{"formula": "monoclinic PtAu₂O₅", "sg": "P2₁/m", "xc": "r2SCAN+rVV10", "D_calc [g/cm³]": 9.29, "energy relative to competing phases [meV atom⁻¹]": 84, "atomisation energy per atom [eV per atom]": 3.78, "total DOS at the Fermi energy [per eV per atom]": 0.17}
{"formula": "monoclinic YAlSiO₅", "sg": "P2₁/c", "xc": "r²SCAN", "E_form [eV per atom]": -3.37}
{"formula": "orthorhombic CuHgO₂", "sg": "Imma", "xc": "r2SCAN+rVV10", "D_calc [g/cm³]": 8.63, "atomisation energy per atom [eV per atom]": 3.23}
{"formula": "monoclinic B₅C₂", "sg": "C2/c", "xc": "r²SCAN", "magnetic moment [μB/atom]": 0.00}
{"formula": "tetragonal MnCoAl", "sg": "P4₂/mnm", "case": "(110) surface plane", "xc": "r²SCAN", "work function [eV]": 3.67}
{"formula": "RbB2F7", "sg": "C2", "xc": "r²SCAN", "magnetic moment [μB/atom]": 0.00}
{"formula": "tetragonal Lu₂HSe", "sg": "P4/nmm", "xc": "r²SCAN", "E_form [eV per atom]": -1.10}
{"formula": "orthorhombic Ag₂HfGeO₅", "sg": "Pbcn", "xc": "r²SCAN", "magnetic moment [μB/atom]": 0.00}
{"formula": "orthorhombic MoCuSi₂", "sg": "Immm", "xc": "r²SCAN", "D_calc [g/cm³]": 6.86, "energy relative to competing phases [meV atom⁻¹]": 329, "atomisation energy per atom [eV per atom]": 4.74, "total DOS at the Fermi energy [per eV per atom]": 0.31}
{"formula": "orthorhombic Sr₃ScAs₃", "sg": "Pnma", "xc": "r²SCAN", "D_calc [g/cm³]": 4.22, "atomisation energy per atom [eV per atom]": 4.02}
{"formula": "trigonal Hf₈N₇", "sg": "P3̄m1", "case": "(202̄1) surface plane", "xc": "r²SCAN", "surface formation energy [J/m2]": 1.94}
{"formula": "CoGaAl", "sg": "I4/mmm", "xc": "r²SCAN", "D_calc [g/cm³]": 5.83, "energy relative to competing phases [meV atom⁻¹]": 181, "atomisation energy per atom [eV per atom]": 3.90, "total DOS at the Fermi energy [per eV per atom]": 0.45}
{"formula": "hexagonal In₃N", "sg": "P6₃/m", "xc": "r²SCAN", "volume per atom [Å³/atom]": 22.8}
{"formula": "Cs2Ag4CdFe6F26", "sg": "Cm", "xc": "r²SCAN", "shear modulus G [GPa]": 19, "Young's modulus [GPa]": 50}
{"formula": "rhombohedral Sr₂ZnSeO₆", "sg": "R3̄m", "xc": "r²SCAN", "magnetic moment [μB/atom]": 0.00}
{"formula": "SrCeBiAuO6", "sg": "Pm", "case": "(110) surface", "xc": "GGA-PBEsol", "surface formation energy [J/m2]": 0.54}